DFT results

## monoclinic cesium iron oxide (Cs4Fe2O5) in C2/c, no. 15, neutral point defect Va_{O} (site 2 of 3), 44-atom cell, from the pure elements
r2SCAN+rVV10 results
remark: not the ground state; doubtful: it includes the strain energy of another functional's geometry
formation energy: 3.76 eV

## orthorhombic BeB2C2 in Pmmn, no. 59, neutral point defect B_{C} (site 1 of 3), 40-atom cell, from the pure elements
PBEsol results
formation energy: 2.36 eV

## hexagonal Ta3B2As in P63/mmc, no. 194, neutral point defect B_{As}, 36-atom cell, from the pure elements
PBEsol results
formation energy: 1.71 eV

## tetragonal calcium gold copper germanide (CaAuCuGe2) in I-4m2, no. 119, neutral point defect Va_{Cu}, 25-atom cell, from the pure elements
r2SCAN-L results
remark: doubtful: it includes the strain energy of another functional's geometry
formation energy: 0.47 eV